DFT results

LaY2O4 [Cmcm, #63] (biaxially strained by +1.5% in the (001) plane) was studied in HSE06, where its energy difference ΔE with respect to the unstrained lattice equals 5.604 meV/atom and its average in-plane stress (σxx + σyy)/2 (tensile > 0) equals 4.082 GPa.
Within HSE06, BaNiO2 [Cmcm] (+2.4% biaxial strain in the (100) plane, other dimensions held) (remark: doubtful: two programs disagree under PBEsol) is found to have an energy difference ΔE with respect to the unstrained lattice of 10.04 meV/atom.